Calculated properties

Crystal, Space group, System, Method, Average nearest-neighbor distance [Å], Vertical distance between the film's topmost and bottommost nuclei [Å], Shortest nearest-neighbor distance [Å]
ordered W0.5Mo0.5InAs, "C2/m, monoclinic", "(100) slab, t_film = 4.7 Å", GGA-PBEsol, 2.734, 3.250, 2.668
hexagonal WSi2, "P6222, hexagonal", "(0001) slab, t_film = 8.8 Å", r²SCAN, 2.487, 6.733, 2.428
HfNiSi2, Pmn21, "(100) surface, 3.8 Å film", GGA-PBEsol, 2.385, 2.299, 2.277
rhombohedral GeTe, -, "(11-20) slab, t_film = 10.4 Å", GGA-PBEsol, 2.722, 8.238, 2.631
MgGeN2, "R-3m, rhombohedral", "(10-10) slab, t_film = 4.3 Å", GGA-PBEsol, 1.991, 3.949, 1.866
Ta, Pm-3n, "(001) surface, 8.5 Å film", GGA-PBEsol, 2.629, 7.699, 2.521
Zr3CN, R-3, "(0001) surface, 15.8 Å film", GGA-PBEsol, 2.212, 14.25, 2.084
GaAlSb2, Pmc21, "(010) surface, 22.7 Å film", GGA-PBE, 2.679, 20.82, 2.617
rutile TiO2, P42/mnm, "(110) surface, 9.7 Å film", r²SCAN, 1.884, 8.920, 1.827
ZrPtSi2, "Pmn21, orthorhombic", "(100) slab, t_film = 4.1 Å", GGA-PBEsol, 2.498, 2.285, 2.415
BiNbTe4, Imma, "(110) surface, 11.4 Å film", GGA-PBEsol, 2.764, 9.113, 2.614
InGa2P2As, "Cm, monoclinic", "(010) slab, t_film = 8.0 Å", r²SCAN, 2.386, 6.575, 2.319